{"compound": "rock-salt BaTe", "system": "temperature: 300, mass of: Te, mass: 209.0", "method": "Boltzmann equation in r2SCAN, with Te's mass set to 209", "Tr(κph)/3 at T = 300 K from the phonon Boltzmann equation at the r2SCAN level, with one atomic species assigned a different mass [W/(m·K)]": 6.15, "lattice thermal conductivity along the most conductive direction at 300 K (BTE, r2SCAN, atomic mass of one element changed) [W/(m·K)]": 6.15, "lattice thermal conductivity along the least conductive direction at 300 K (BTE, r2SCAN, one element's atomic mass modified) [W/(m·K)]": 6.15, "lattice thermal conductivity anisotropy κ_max/κ_min at 300 K with one element's mass changed (BTE, r2SCAN)": 1.00, "direction-averaged κL at 300 K without isotope scattering (r2SCAN phonon BTE, modified atomic mass for one element) [W/(m·K)]": 6.41, "r²SCAN BTE mode-averaged phonon linewidth normalized by frequency at 300 K with mass substitution on one element [%]": 1.00}